Calculated properties

| Formula | Symmetry | Theory | Remark | ΔE_mix vs. I222 KTlCu2Cl4 and I222 KTlCu2Br4 [meV atom⁻¹] |
|---|---|---|---|---|
| KTlCu2Br2Cl2 | C2 | SCAN | doubtful: it includes the strain energy of another functional's geometry | 4.433 |